DFT results

Compound	Symmetry	System	Theory	Remark	Result
rhombohedral GaFe6	R-3m, No. 166	(0001)-oriented surface, slab thickness = 5.7 Å	PET-OMat-S (machine-learned potential)	-	surface energy γ 2.87 J/m²
tetragonal AcLi2BS4	I-42m, No. 121	(100)-oriented surface, slab thickness = 15.8 Å	r²SCAN+D3(BJ)-ATM	-	ionisation energy 6.22 eV
Ti2WSi2	P4/mbm	(101) surface, 10.6 Å film	vdW-DF-cx	-	vacuum work function 3.74 eV
ZnHfN2	P3m1	(11-20) surface, 8.1 Å film	vdW-DF2	doubtful: it includes the strain energy of another functional's geometry	surface energy γ 1.54 J/m²
tetragonal Pd4HfCa3	P4/mmm, No. 123	neutral C at an interstitial site, vs. pure elements, 32 atoms/cell	LAK	doubtful: it includes the strain energy of another functional's geometry	formation enthalpy 0.34 eV
tetragonal AgLiSr2Te2F2	P-4m2, No. 115	-	PET-MAD-S 1.6 (machine-learned potential)	-	V/N 22.5 A^3/atom
triclinic Ag2HPS4	P1, No. 1	-	PBEsol	-	harmonic mean of the directional hole effective masses 1.200 m_e; polycrystalline shear modulus in the Voigt-Reuss-Hill approximation 9.96 GPa; Young's modulus E in the Hill approximation 27.03 GPa; isotropic Poisson ratio (VRH) 0.357; speed of sound (longitudinal, polycrystalline) 3.287 km/s; shear sound speed (polycrystalline) 1.549 km/s
monoclinic Zn2Rb2OS2	C2/m, No. 12	neutral S self-interstitial, 28-atom supercell	HISS	-	calculated largest spacing between adjacent energy levels near the Fermi level 3.090 eV; calculated HOMO-LUMO gap 3.090 eV